Calculated properties

* CaIn2F8 (C2/m, monoclinic), electrons: HSE06 with spin–orbit coupling thermopower S with 1e+18 carriers/cm³ at 300 K -422 uV/K, thermopower S with 1e+19 carriers/cm³ at 300 K -230 uV/K, thermopower S with 1e+20 carriers/cm³ at 300 K -78 uV/K
* potassium tetrafluoroaluminate (KAlF4) (P4/mmm, tetragonal), electrons: r2SCAN with spin–orbit coupling thermopower S with 1e+18 carriers/cm³ at 300 K -417 uV/K, thermopower S with 1e+19 carriers/cm³ at 300 K -225 uV/K, thermopower S with 1e+20 carriers/cm³ at 300 K -75 uV/K
* AgAuO2 (P21/c), holes: r2SCAN with spin–orbit coupling (remark: The undoped crystal's own electrons and holes change the coefficient by 10 μV/K or more up to 10¹⁹ per cm³ at 900 K, and the second set's often at heavier doping and lower temperature too. Those values, of which some even have their sign reversed, hang on the gap, and on giving electrons and holes the same relaxation time. r2SCAN usually makes a gap too narrow. HSE06 gives these bands a gap of 1.85 eV) thermopower S with 1e+18 carriers/cm³ at 300 K 535 uV/K, thermopower S with 1e+19 carriers/cm³ at 300 K 339 uV/K, thermopower S with 1e+20 carriers/cm³ at 300 K 163 uV/K, thermopower S with 1e+21 carriers/cm³ at 300 K 84 uV/K
* Zn2InPN4 (Pmn21, orthorhombic), electrons: r2SCAN with spin–orbit coupling thermopower S with 1e+18 carriers/cm³ at 300 K -324 uV/K, thermopower S with 1e+19 carriers/cm³ at 300 K -145 uV/K, thermopower S with 1e+20 carriers/cm³ at 300 K -40 uV/K